Computed values

bare α-quartz SiO2(0001), closed by siloxane bridges, etch step (*O)SiF3 + HF(g) → *OH + SiF4(g) (HF breaking the last Si-O back bond; once the site has reacted with 3 HF), 1.44 nm² cell; HSE06-D3(BJ)//r²SCAN+rVV10 with a CCSD(T) cluster correction (remark: r2SCAN+rVV10 missed its lab check on barriers); E_act (adsorbed reactants → TS) 1.16 eV; transition-state energy relative to the separated reactants 0.95 eV; energy barrier for the back reaction from the adsorbed product complex 1.38 eV; effective barrier (largest energy rise from an earlier to a later state along the pathway, including desorption) 1.16 eV
Ge(100)-(2×1) with H-Ge-Ge-H surface dimers, reaction Ge-H* + GaMe3 → Ge-Me* + GaHMe2 (ligand's swap with surface hydrogen), cell cross-section 1.28 nm² parallel to the surface; ωB97M-V//r²SCAN+rVV10 (remark: not checked against measurements); barrier height referenced to the adsorbed state 1.41 eV; transition-state energy relative to the separated reactants 0.85 eV; reverse barrier height with respect to the products in their adsorbed state 1.37 eV; overall reaction barrier, maximum energy rise from any state to a subsequent state, including product desorption 1.41 eV
Si3N4 (amorphous, surface F: 4.3 nm⁻², surface NH: 4.3 nm⁻²), etch step (*N)2(*NH)SiF + H2O(g) → (*N)2SiF(OH)···*NH2 (H2O adding across the Si-N back bond (to *NH)), Si site, starting neighbours F 1.59 Å, N 1.69 Å, N 1.80 Å, N 1.84 Å, 1.16 nm² surface cell; rev-vdW-DF2//r²SCAN+rVV10 (remark: r2SCAN+rVV10 missed its lab check on barriers; its edge-sharing tetrahedra may be unusually reactive; one patch of a glass that a learned potential made; one site of one small amorphous model; the surface is metastable, as it has a lower form); E_act (adsorbed reactants → TS) 1.87 eV; transition-state energy relative to the separated reactants 1.29 eV